crystal	space group	theory	remark	electron effective mass [electron masses]
Cl2 Cs2 F4 Ti1	C2/m, no. 12	DFT (r2SCAN)	doubtful	9.03